First-principles data

Calculations on bare IrO₂(110) with adsorbed AlMe2Cl (molecular adsorption, coverage 0.83 nm⁻²) with vdW-DF2 (remark: the same calculation in r2SCAN+rVV10 missed its lab check; the thin slab distorts; counts from the monomer, though the vapour can be largely dimers; at best metastable, as a reacted form is lower in r2SCAN+rVV10) yield an adsorption energy (negative if bound) of -2.80 eV.